DFT results

compound, symmetry, theory, ΔEf [eV atom⁻¹]
C10H11ClO3, Cc, r²SCAN+rVV10, -0.26